{"compound": "ilmenite-type magnesium metastannate", "system": "(112̄0)-oriented surface, 10.7-Å-thick slab", "method": "DFT-LDA", "IP [eV]": 7.1}
{"compound": "NiAs-type chromium(II) telluride", "space_group": "P6₃/mmc", "system": "(112̄0)-oriented surface, 6.1-Å-thick slab", "method": "DFT (PBEsol)", "specific surface energy [J m⁻²]": 0.7}
{"compound": "1T-tin(IV) selenide", "method": "DFT (r2SCAN)", "hole conductivity effective mass (directional harmonic mean) [m₀]": 0.522}
{"compound": "HfZrCN", "space_group": "R3m", "system": "neutral C vacancy, 28-atom cell, from the pure elements", "method": "DFT (r2SCAN)", "E_form [eV]": 2.3}
{"compound": "Li2VAlO4", "system": "(100) film, about 10 Å thick (on the ordered crystal's own axes), with Cr for the outermost V", "method": "DFT (PBEsol)", "⟨dNN⟩ [Å]": 1.853, "thickness d from the bottommost to the topmost atom [Å]": 8.549, "distance from a substituent to the closest unsubstituted atom of the slab [Å]": 1.874}
{"compound": "NaCl-type tin(II) selenide", "system": "(001)-oriented surface, 8.9-Å-thick slab", "method": "DFT (PBEsol)", "⟨dNN⟩ [Å]": 2.874, "slab thickness d between the centres of the outermost atoms [Å]": 5.778, "smallest interatomic separation [Å]": 2.859}
{"compound": "orthorhombic pentaniobium trisilicide", "space_group": "Fmmm", "system": "point defect Zn_{Si} (10-fold site), 1 out of 12", "method": "DFT (PBEsol)", "lattice parameter a [Å]": 9.273, "b [Å]": 9.273, "c-axis lattice parameter [Å]": 11.79, "average of the 10 shortest interatomic distances from the doping site [Å]": 2.786, "ΔV_atom/V_atom [%]": 0.320}
{"compound": "GaAlN2", "space_group": "Pmn21", "system": "(100) surface, 7.9 Å film", "method": "HSE06@PBE", "E_vac − E_CBM [eV]": 3.1}
{"compound": "2H-zinc(II) sulfide", "system": "(101̄0)-oriented surface, 9.8-Å-thick slab", "method": "PBE+D3(BJ)", "E_vac − E_CBM [eV]": 3.6, "expt.": "ZnS (cubic, F-43m): electron affinity = 3.9 eV (298 K)"}
{"compound": "ordered Ga₀.₅Al₀.₅Te", "system": "point defect Si_{Ga} in a sheet, -0.8% in-plane biaxial strain, 1 in 9 substituted", "method": "HSEsol", "remark": "doubtful", "work function Φ [eV]": 3.5}
{"compound": "cubic dititanium carbide", "method": "WC", "N(E) within ~0.4 eV of EF [states/eV per atom]": 0.543}
{"compound": "trigonal Sb2 Sr1 Zn2", "space_group": "P3̄m1", "system": "(112̄0)-oriented surface, 4.6-Å-thick slab", "method": "DFT (PBEsol)", "IP [eV]": 4.4}
{"compound": "trigonal Hf3 Mo2 N6 W1", "space_group": "P3", "method": "DFT (PBE)", "E_form [eV per atom]": -1.0}
{"compound": "CdPbSSe", "space_group": "R3m", "system": "(11-20) surface, 6.1 Å film", "method": "HSE06@PBE", "IP [eV]": 5.6}
{"compound": "hexagonal Ba3 Bi1 Na3 P2", "space_group": "P6̄", "method": "DFT-LDA", "average volume per atom [A^3/atom]": 29}
{"compound": "hexagonal diamond elemental tin", "space_group": "P6₃/mmc", "system": "point defect P_{Sn}, 1 out of 36", "method": "DFT (PBEsol)", "energy of substitution [eV]": 0.7}